Relaxed structures from a DFT study of these cases, among others:
- the reaction 1/2 I2(g) → I(surface) on initially bare Ru(10-10), after adsorbing 1.1 I per nm²
- the reaction I(g) → I(surface) on initially bare Ru(10-10), after adsorbing 1.1 I per nm²
- the reaction HI(g) → I(surface) + 1/2 H2(g) on initially bare Ru(10-10), after adsorbing 1.1 I per nm²
- the removal of one surface atom as Ru(g) on initially bare Ru(10-10), after adsorbing 1.1 I per nm²
- the removal of one surface atom as Ru(g) on bare Ru(10-10)
- the reaction 1/2 I2(g) → I(surface) on initially bare Ru(10-10), after adsorbing 2.2 I per nm²
- the reaction I(g) → I(surface) on initially bare Ru(10-10), after adsorbing 2.2 I per nm²
- the reaction HI(g) → I(surface) + 1/2 H2(g) on initially bare Ru(10-10), after adsorbing 2.2 I per nm²

They can include metastable forms and reference structures, such as a clean host or a free molecule. Learned potentials proposed many of the starting structures, and made any amorphous part.

The surface at one coverage (IRu64), relaxed in r2SCAN+rVV10 with the first 16 atoms held:
65
Lattice="10.788 0 0 0 8.5036 0 0 0 27" pbc="T T F"
Ru 0 1.063 2
Ru 2.697 1.063 2
Ru 5.394 1.063 2
Ru 8.091 1.063 2
Ru 0 5.315 2
Ru 2.697 5.315 2
Ru 5.394 5.315 2
Ru 8.091 5.315 2
Ru 1.349 3.189 2.779
Ru 4.045 3.189 2.779
Ru 6.742 3.189 2.779
Ru 9.44 3.189 2.779
Ru 1.349 7.441 2.779
Ru 4.045 7.441 2.779
Ru 6.742 7.441 2.779
Ru 9.44 7.441 2.779
Ru 1.348 1.062 4.271
Ru 4.046 1.063 4.27
Ru 6.742 1.064 4.271
Ru 9.438 1.063 4.27
Ru 1.348 5.316 4.271
Ru 4.046 5.315 4.27
Ru 6.742 5.313 4.271
Ru 9.438 5.315 4.27
Ru 0.003 3.189 5.04
Ru 2.694 3.189 5.04
Ru 2.698 7.441 5.046
Ru 5.394 7.441 5.049
Ru 8.091 7.441 5.049
Ru 10.786 7.441 5.046
Ru 5.396 3.189 5.052
Ru 8.088 3.189 5.052
Ru 2.698 5.316 6.65
Ru 2.698 1.062 6.65
Ru 5.394 1.074 6.655
Ru 8.09 1.074 6.655
Ru 10.787 1.062 6.65
Ru 5.395 5.305 6.655
Ru 8.09 5.305 6.655
Ru 10.787 5.316 6.65
Ru 1.348 3.188 7.427
Ru 4.03 3.189 7.41
Ru 6.742 3.188 7.444
Ru 9.454 3.189 7.41
Ru 1.348 7.441 7.417
Ru 4.043 7.44 7.418
Ru 6.742 7.441 7.413
Ru 9.441 7.44 7.418
Ru 6.742 1.043 8.946
Ru 6.742 5.333 8.946
Ru 1.349 1.06 8.959
Ru 4.049 1.075 8.956
Ru 9.436 1.075 8.956
Ru 1.348 5.319 8.958
Ru 4.048 5.301 8.955
Ru 9.437 5.301 8.955
Ru 0.025 3.189 9.645
Ru 2.672 3.189 9.645
Ru 2.702 7.441 9.634
Ru 5.386 7.44 9.625
Ru 8.098 7.441 9.625
Ru 10.783 7.441 9.634
Ru 5.394 3.19 9.681
Ru 8.091 3.19 9.681
I 6.743 3.179 11.991

The surface at one coverage (I2Ru64), relaxed in r2SCAN+rVV10 with the first 16 atoms held:
66
Lattice="10.788 0 0 0 8.5036 0 0 0 27" pbc="T T F"
Ru 0 1.063 2
Ru 2.697 1.063 2
Ru 5.394 1.063 2
Ru 8.091 1.063 2
Ru 0 5.315 2
Ru 2.697 5.315 2
Ru 5.394 5.315 2
Ru 8.091 5.315 2
Ru 1.349 3.189 2.779
Ru 4.045 3.189 2.779
Ru 6.742 3.189 2.779
Ru 9.44 3.189 2.779
Ru 1.349 7.441 2.779
Ru 4.045 7.441 2.779
Ru 6.742 7.441 2.779
Ru 9.44 7.441 2.779
Ru 1.348 1.063 4.268
Ru 4.047 1.063 4.267
Ru 6.742 1.063 4.269
Ru 9.437 1.063 4.267
Ru 1.348 5.315 4.268
Ru 4.047 5.315 4.267
Ru 6.742 5.315 4.269
Ru 9.437 5.315 4.267
Ru 0.001 3.189 5.039
Ru 2.696 3.189 5.039
Ru 0.001 7.441 5.039
Ru 2.696 7.441 5.039
Ru 5.396 3.189 5.056
Ru 8.089 3.189 5.056
Ru 5.396 7.441 5.056
Ru 8.089 7.441 5.056
Ru 2.698 1.063 6.65
Ru 10.787 1.063 6.65
Ru 2.698 5.315 6.65
Ru 10.787 5.315 6.65
Ru 5.395 1.063 6.658
Ru 8.089 1.063 6.658
Ru 5.395 5.315 6.658
Ru 8.089 5.315 6.658
Ru 1.348 3.189 7.429
Ru 4.029 3.189 7.41
Ru 6.742 3.189 7.438
Ru 9.456 3.189 7.409
Ru 1.348 7.441 7.429
Ru 4.029 7.441 7.41
Ru 6.742 7.441 7.438
Ru 9.456 7.441 7.409
Ru 4.05 1.063 8.95
Ru 6.742 1.063 8.931
Ru 9.435 1.063 8.95
Ru 4.05 5.315 8.95
Ru 6.742 5.315 8.932
Ru 9.435 5.315 8.95
Ru 1.348 1.063 8.957
Ru 1.348 5.315 8.957
Ru 0.018 3.189 9.642
Ru 2.678 3.189 9.642
Ru 0.018 7.441 9.642
Ru 2.678 7.441 9.642
Ru 5.391 3.189 9.67
Ru 8.093 3.189 9.668
Ru 5.391 7.441 9.67
Ru 8.093 7.441 9.668
I 6.745 3.18 11.97
I 6.745 7.43 11.97

The surface at one coverage (I4Ru64), relaxed in r2SCAN+rVV10 with the first 16 atoms held:
68
Lattice="10.788 0 0 0 8.5036 0 0 0 27" pbc="T T F"
Ru 0 1.063 2
Ru 2.697 1.063 2
Ru 5.394 1.063 2
Ru 8.091 1.063 2
Ru 0 5.315 2
Ru 2.697 5.315 2
Ru 5.394 5.315 2
Ru 8.091 5.315 2
Ru 1.349 3.189 2.779
Ru 4.045 3.189 2.779
Ru 6.742 3.189 2.779
Ru 9.44 3.189 2.779
Ru 1.349 7.441 2.779
Ru 4.045 7.441 2.779
Ru 6.742 7.441 2.779
Ru 9.44 7.441 2.779
Ru 1.348 1.063 4.267
Ru 4.045 1.063 4.262
Ru 6.742 1.063 4.267
Ru 9.44 1.063 4.262
Ru 1.348 5.315 4.267
Ru 4.045 5.315 4.262
Ru 6.742 5.315 4.267
Ru 9.44 5.315 4.262
Ru 0.004 3.189 5.046
Ru 2.693 3.189 5.046
Ru 5.398 3.188 5.046
Ru 8.087 3.188 5.046
Ru 0.004 7.441 5.046
Ru 2.693 7.441 5.046
Ru 5.398 7.44 5.046
Ru 8.087 7.44 5.046
Ru 0.001 1.062 6.655
Ru 2.696 1.063 6.655
Ru 5.395 1.062 6.655
Ru 8.09 1.062 6.655
Ru 0.001 5.314 6.655
Ru 2.696 5.314 6.655
Ru 5.395 5.314 6.655
Ru 8.09 5.314 6.655
Ru 1.348 3.19 7.443
Ru 4.046 3.189 7.402
Ru 6.742 3.189 7.443
Ru 9.44 3.189 7.402
Ru 1.348 7.441 7.443
Ru 4.045 7.441 7.402
Ru 6.742 7.441 7.443
Ru 9.44 7.441 7.402
Ru 1.349 1.063 8.93
Ru 4.045 1.063 8.94
Ru 6.743 1.062 8.93
Ru 9.44 1.063 8.94
Ru 1.349 5.314 8.93
Ru 4.046 5.315 8.94
Ru 6.743 5.314 8.93
Ru 9.44 5.315 8.94
Ru 0.009 3.188 9.671
Ru 2.688 3.188 9.671
Ru 5.403 3.187 9.671
Ru 8.082 3.187 9.671
Ru 0.009 7.439 9.671
Ru 2.688 7.44 9.671
Ru 5.403 7.438 9.671
Ru 8.082 7.439 9.671
I 1.349 3.194 11.974
I 6.742 3.19 11.974
I 1.349 7.447 11.974
I 6.742 7.441 11.974

The surface at one coverage (I6Ru64), relaxed in r2SCAN+rVV10 with the first 16 atoms held:
70
Lattice="10.788 0 0 0 8.5036 0 0 0 27" pbc="T T F"
Ru 0 1.063 2
Ru 2.697 1.063 2
Ru 5.394 1.063 2
Ru 8.091 1.063 2
Ru 0 5.315 2
Ru 2.697 5.315 2
Ru 5.394 5.315 2
Ru 8.091 5.315 2
Ru 1.349 3.189 2.779
Ru 4.045 3.189 2.779
Ru 6.742 3.189 2.779
Ru 9.44 3.189 2.779
Ru 1.349 7.441 2.779
Ru 4.045 7.441 2.779
Ru 6.742 7.441 2.779
Ru 9.44 7.441 2.779
Ru 1.353 1.063 4.266
Ru 4.045 1.063 4.27
Ru 6.738 1.063 4.266
Ru 9.44 1.063 4.25
Ru 1.353 5.314 4.267
Ru 4.045 5.314 4.27
Ru 6.738 5.314 4.267
Ru 9.44 5.315 4.25
Ru 0.004 3.189 5.054
Ru 2.703 3.189 5.055
Ru 5.388 3.189 5.055
Ru 8.088 3.189 5.054
Ru 0.004 7.44 5.054
Ru 2.703 7.44 5.055
Ru 5.388 7.44 5.055
Ru 8.088 7.44 5.054
Ru 0.001 1.063 6.642
Ru 8.09 1.063 6.642
Ru 0.001 5.315 6.642
Ru 8.09 5.315 6.642
Ru 2.703 1.063 6.662
Ru 5.388 1.063 6.662
Ru 2.703 5.314 6.662
Ru 5.388 5.314 6.662
Ru 1.349 3.188 7.444
Ru 4.045 3.189 7.42
Ru 6.742 3.188 7.444
Ru 9.44 3.188 7.415
Ru 1.349 7.44 7.444
Ru 4.045 7.441 7.42
Ru 6.742 7.44 7.444
Ru 9.44 7.44 7.414
Ru 1.323 1.062 8.922
Ru 4.045 1.063 8.887
Ru 6.768 1.063 8.922
Ru 9.44 1.063 8.909
Ru 1.323 5.314 8.922
Ru 4.045 5.315 8.887
Ru 6.768 5.314 8.922
Ru 9.44 5.314 8.91
Ru 8.139 3.186 9.653
Ru 10.74 3.186 9.653
Ru 8.139 7.438 9.653
Ru 10.74 7.438 9.653
Ru 2.677 3.19 9.784
Ru 5.414 3.19 9.784
Ru 2.677 7.441 9.784
Ru 5.414 7.441 9.784
I 2.159 1.067 11.475
I 5.932 1.067 11.475
I 2.159 5.318 11.475
I 5.932 5.319 11.475
I 9.439 3.231 12.022
I 9.44 7.482 12.022

The surface at one coverage (I8Ru64, net moment 2.1 μB), relaxed in r2SCAN+rVV10 with the first 16 atoms held:
72
Lattice="10.788 0 0 0 8.5036 0 0 0 27" pbc="T T F"
Ru 0 1.063 2
Ru 2.697 1.063 2
Ru 5.394 1.063 2
Ru 8.091 1.063 2
Ru 0 5.315 2
Ru 2.697 5.315 2
Ru 5.394 5.315 2
Ru 8.091 5.315 2
Ru 1.349 3.189 2.779
Ru 4.045 3.189 2.779
Ru 6.742 3.189 2.779
Ru 9.44 3.189 2.779
Ru 1.349 7.441 2.779
Ru 4.045 7.441 2.779
Ru 6.742 7.441 2.779
Ru 9.44 7.441 2.779
Ru 1.343 1.063 4.266
Ru 4.051 1.063 4.266
Ru 6.737 1.063 4.266
Ru 9.445 1.063 4.266
Ru 1.343 5.315 4.266
Ru 4.051 5.315 4.266
Ru 6.737 5.315 4.266
Ru 9.445 5.315 4.266
Ru 0 3.189 5.047
Ru 5.394 3.189 5.047
Ru 0 7.441 5.047
Ru 5.394 7.441 5.047
Ru 2.697 3.189 5.062
Ru 8.091 3.189 5.062
Ru 2.697 7.441 5.062
Ru 8.091 7.441 5.062
Ru 0 1.063 6.646
Ru 5.394 1.063 6.646
Ru 0 5.315 6.646
Ru 5.394 5.315 6.646
Ru 2.697 1.063 6.654
Ru 8.091 1.063 6.654
Ru 2.697 5.315 6.654
Ru 8.091 5.315 6.654
Ru 1.361 3.189 7.421
Ru 4.032 3.189 7.421
Ru 6.755 3.189 7.421
Ru 9.426 3.189 7.421
Ru 1.361 7.441 7.421
Ru 4.032 7.441 7.421
Ru 6.755 7.441 7.421
Ru 9.426 7.441 7.421
Ru 1.387 1.063 8.934
Ru 4.007 1.063 8.934
Ru 6.781 1.063 8.934
Ru 9.401 1.063 8.934
Ru 1.387 5.315 8.934
Ru 4.007 5.315 8.934
Ru 6.781 5.315 8.934
Ru 9.401 5.315 8.934
Ru 0 3.189 9.673
Ru 2.697 3.189 9.725
Ru 5.394 3.189 9.673
Ru 8.091 3.189 9.725
Ru 0 7.441 9.673
Ru 2.697 7.441 9.725
Ru 5.394 7.441 9.673
Ru 8.091 7.441 9.725
I 0 1.063 11.314
I 5.394 1.063 11.314
I 0 5.315 11.314
I 5.394 5.315 11.314
I 2.696 3.189 12.396
I 8.091 3.188 12.396
I 2.7 7.442 12.396
I 8.093 7.442 12.396

The surface at one coverage (I12Ru64, net moment 1.1 μB), relaxed in r2SCAN+rVV10 with the first 16 atoms held:
76
Lattice="10.788 0 0 0 8.5036 0 0 0 27" pbc="T T F"
Ru 0 1.063 2
Ru 2.697 1.063 2
Ru 5.394 1.063 2
Ru 8.091 1.063 2
Ru 0 5.315 2
Ru 2.697 5.315 2
Ru 5.394 5.315 2
Ru 8.091 5.315 2
Ru 1.349 3.189 2.779
Ru 4.045 3.189 2.779
Ru 6.742 3.189 2.779
Ru 9.44 3.189 2.779
Ru 1.349 7.441 2.779
Ru 4.045 7.441 2.779
Ru 6.742 7.441 2.779
Ru 9.44 7.441 2.779
Ru 1.344 1.063 4.266
Ru 4.05 1.063 4.258
Ru 6.741 1.063 4.255
Ru 9.44 1.063 4.261
Ru 1.345 5.318 4.258
Ru 4.049 5.316 4.258
Ru 6.74 5.312 4.254
Ru 9.439 5.316 4.253
Ru -0.001 7.445 5.047
Ru 2.698 7.441 5.047
Ru 5.394 7.438 5.044
Ru 0.002 3.187 5.072
Ru 2.695 3.19 5.074
Ru 5.388 3.183 5.066
Ru 8.093 3.19 5.081
Ru 8.093 7.437 5.061
Ru 2.714 1.046 6.649
Ru 5.397 1.055 6.635
Ru 8.085 1.057 6.645
Ru 2.704 5.318 6.641
Ru 5.419 5.311 6.624
Ru 10.773 5.319 6.633
Ru 10.771 1.068 6.656
Ru 8.086 5.31 6.667
Ru 1.346 3.2 7.361
Ru 4.052 3.196 7.37
Ru 6.745 3.18 7.426
Ru 9.431 3.188 7.415
Ru 4.052 7.423 7.425
Ru 6.753 7.44 7.444
Ru 1.349 7.463 7.445
Ru 9.42 7.433 7.456
Ru 1.4 5.361 8.832
Ru 4.024 1.042 8.853
Ru 1.362 1.126 8.912
Ru 6.756 1.057 8.942
Ru 9.411 1.075 8.908
Ru 3.971 5.317 8.884
Ru 6.766 5.31 8.917
Ru 9.482 5.283 8.918
Ru 8.043 3.215 9.707
Ru 0.005 7.446 9.668
Ru 2.698 7.435 9.726
Ru 5.394 7.387 9.747
Ru 8.098 7.392 9.742
Ru 5.404 3.208 9.787
I 2.868 2.672 10.764
I 10.663 1.078 11.195
I 0.01 5.325 11.265
Ru 2.645 5.264 11.289
I 5.699 0.951 11.423
I 5.312 5.326 11.53
I 8.248 3.207 12.409
I 2.653 7.678 12.411
I 8.239 7.315 12.462
Ru 7.113 1.005 13.68
I 2.185 4.276 13.838
I 5.515 2.804 14.725
I 5.721 7.641 14.969
I 9.096 1.082 15.358

The surface at one coverage (I12Ru64, net moment 2.3 μB), relaxed in r2SCAN+rVV10 with the first 16 atoms held:
76
Lattice="10.788 0 0 0 8.5036 0 0 0 27" pbc="T T F"
Ru 0 1.063 2
Ru 2.697 1.063 2
Ru 5.394 1.063 2
Ru 8.091 1.063 2
Ru 0 5.315 2
Ru 2.697 5.315 2
Ru 5.394 5.315 2
Ru 8.091 5.315 2
Ru 1.349 3.189 2.779
Ru 4.045 3.189 2.779
Ru 6.742 3.189 2.779
Ru 9.44 3.189 2.779
Ru 1.349 7.441 2.779
Ru 4.045 7.441 2.779
Ru 6.742 7.441 2.779
Ru 9.44 7.441 2.779
Ru 1.346 1.063 4.263
Ru 4.046 1.066 4.26
Ru 6.74 1.062 4.262
Ru 9.442 1.063 4.265
Ru 1.345 5.314 4.268
Ru 4.047 5.315 4.259
Ru 6.741 5.317 4.266
Ru 9.441 5.317 4.26
Ru 2.696 3.188 5.041
Ru 8.091 3.189 5.048
Ru 2.697 7.44 5.046
Ru 8.09 7.44 5.045
Ru 5.403 3.189 5.068
Ru 10.779 3.187 5.071
Ru -0.001 7.44 5.054
Ru 5.396 7.442 5.052
Ru 2.7 1.057 6.647
Ru 2.696 5.321 6.646
Ru 0.002 1.063 6.665
Ru 5.392 1.063 6.656
Ru 8.097 1.062 6.658
Ru 0 5.314 6.658
Ru 5.386 5.313 6.657
Ru 8.09 5.314 6.657
Ru 1.352 3.193 7.402
Ru 4.036 3.186 7.394
Ru 6.752 3.191 7.399
Ru 9.43 3.185 7.4
Ru 1.349 7.446 7.415
Ru 4.045 7.445 7.406
Ru 6.746 7.441 7.431
Ru 9.434 7.436 7.423
Ru 1.364 1.06 8.949
Ru 4.042 1.067 8.936
Ru 6.79 1.086 8.922
Ru 9.409 1.063 8.922
Ru 1.358 5.32 8.944
Ru 4.029 5.332 8.924
Ru 6.773 5.312 8.917
Ru 9.392 5.286 8.925
Ru 0.018 3.198 9.675
Ru 2.717 3.201 9.676
Ru 5.348 3.208 9.663
Ru 2.712 7.444 9.714
Ru 5.394 7.44 9.696
Ru 8.094 7.43 9.698
Ru 10.778 7.433 9.684
I 6.807 2.035 11.421
I 9.429 0.145 11.621
I 1.361 1.956 11.592
I 9.408 4.221 11.617
I 6.756 6.138 11.578
I 1.326 6.211 11.597
I 4.082 0.04 11.738
I 4.056 4.218 11.778
Ru 9.589 4.072 14.426
I 6.9 3.814 14.603
I 1.476 4.302 14.661
I 9.298 6.626 14.863
I 9.853 1.57 15.098
